At the r2SCAN+rVV10 level, a Ge dopant on a Si site (next to 4 Ni, 2 Rh and 4 Si) in NiRhSi2 (P4mm) (substitution level 1/16) shows a density of states within about 0.4 eV of the Fermi level of 0.362 states/eV per atom. At the hybrid DFT (HSE06) level, a neutral vacancy on the Al sublattice in Al3RhCa2 (R-3m) (calculated in a cell of 24 atoms) shows a density of states within about 0.4 eV of the Fermi level of 0.415 states/eV per atom. According to r2SCAN+rVV10, CuAgO2 (P6_3/mmc) has a density of states within about 0.4 eV of the Fermi level of 0.208 states/eV per atom, a spin polarisation near the Fermi level of 42.83 % and a largest spin moment on one atom of 0.981 μB. At the MS0 level, Re substituting for Mn in YMnCo4 (F-43m) (1 in 4) shows a density of states within about 0.4 eV of the Fermi level of 0.868 states/eV per atom, a spin polarisation near the Fermi level of -32.08 % and a largest spin moment on one atom of 3.969 μB. At the rev-vdW-DF2 level, TaZrHfSe6 (P3m1) shows a density of states within about 0.4 eV of the Fermi level of 0.287 states/eV per atom. According to DFT (r2SCAN), a neutral Ir-on-Ni antisite (next to 1 Ir and 11 Ni) in IrNi8 (I4/mmm) (27-atom cell) has a density of states within about 0.4 eV of the Fermi level of 1.085 states/eV per atom, a spin polarisation near the Fermi level of -61.27 % and a largest spin moment on one atom of 0.909 μB. According to DFT (PBEsol), Sc2SbSe (P-6m2) has a density of states within about 0.4 eV of the Fermi level of 0.527 states/eV per atom. At the hybrid DFT (HSE06) level, a neutral Y self-interstitial in Au2Y5Sb (I4/mcm) (calculated in a cell of 32 atoms) shows a density of states within about 0.4 eV of the Fermi level of 0.568 states/eV per atom. At the DFT-LDA level, Rh7Mg4As6 (Im-3m) shows a density of states within about 0.4 eV of the Fermi level of 0.355 states/eV per atom. According to DFT (PBEsol), a vanadium dopant on a Ta site (next to 2 Mo, 2 Ta and 4 W) in Mo2W3Ta3 (Amm2) (substitution level 1/12) has a density of states within about 0.4 eV of the Fermi level of 0.568 states/eV per atom. At the DFT (PBEsol) level, a Ga dopant on a Sn site (site 1 of 2) in Sn6Ru4Ca (I-42m) (substitution level 1/18) shows a density of states within about 0.4 eV of the Fermi level of 0.762 states/eV per atom. According to mBEEF, a Br dopant on a S site (next to 2 Sn and 1 Ti) in Sn2TiZrS8 (P2/m) (substitution level 1/16) has a density of states within about 0.4 eV of the Fermi level of 0.151 states/eV per atom. According to TM, a Hf dopant on a Ti site in NbTiPb2O6 (P4/mmm) (substitution level 1/4) has a density of states within about 0.4 eV of the Fermi level of 0.300 states/eV per atom. At the DFT (r2SCAN) level, a Cd dopant on an Al site (site 1 of 3) in Al6CuPt (Pmmm) (substitution level 1/24) shows a density of states within about 0.4 eV of the Fermi level of 0.353 states/eV per atom. According to AM05, a Lu dopant on an Y site in NiRuY2 (P4/mmm) (substitution level 1/16) has a density of states within about 0.4 eV of the Fermi level of 0.492 states/eV per atom. According to r2SCAN+D3(BJ), CuV12Ge3 (Pmmm) has a density of states within about 0.4 eV of the Fermi level of 1.197 states/eV per atom. According to DFT (r2SCAN), post-perovskite RuCaO3 has a density of states within about 0.4 eV of the Fermi level of 0.640 states/eV per atom. According to DFT (r2SCAN), a Co dopant on a Ni site (site 3 of 4) in Ni4PdFe4Mn (P4mm) (with 25% cobalt) has a density of states within about 0.4 eV of the Fermi level of 0.654 states/eV per atom, a spin polarisation near the Fermi level of -56.44 %, a net spin moment of the cell of 19.42 μB and a largest spin moment on one atom of 3.734 μB. At the r2SCAN+D3(BJ)-ATM level, Ir2CaSiGe (P4/nmm) shows a density of states within about 0.4 eV of the Fermi level of 0.409 states/eV per atom. At the DFT (PBEsol) level, a nanosheet of Sn3TiS2Se6 shows a density of states within about 0.4 eV of the Fermi level of 0.225 states/eV per atom. According to rev-vdW-DF2, Pt5Se7Te3 (P3m1) has a density of states within about 0.4 eV of the Fermi level of 0.345 states/eV per atom. At the hybrid DFT (HSE06) level, InAu4Sr2Si3 (P-4m2) shows a density of states within about 0.4 eV of the Fermi level of 0.316 states/eV per atom. At the DFT (PBEsol) level, Y3Rh2AuZn3 (P31m) shows a density of states within about 0.4 eV of the Fermi level of 0.570 states/eV per atom. According to rev-vdW-DF2, a neutral vacancy on the N sublattice (site 4 of 5) in Ga2In4N5As (P1) (calculated in a cell of 24 atoms) has a density of states within about 0.4 eV of the Fermi level of 0.173 states/eV per atom.